Crystal & Space group & Method & Remark & Result \\
\hline
Ru$_3$TaSc$_2$Si$_3$ & Amm2 & HSE06 & - & volume per atom 15.0 Å³/atom \\
ZnCu$_2$Au & Pmmm & HSE12s+SOC & doubtful: the k-mesh, or the interpolation on it, may be too coarse & DOS within ~0.2 eV of E$_F$ 0.218 states/eV per atom; Fermi velocity averaged over the Fermi surface 12.24 10⁵ m/s \\